SrBaCdPbTe4 (space group P-1) / HSEsol (remark: doubtful: it includes the strain energy of another functional's geometry) / energy of mixing from SrBa2PbTe4 and SrCd2PbTe4 in the P2/m structure: 55.06 meV/atom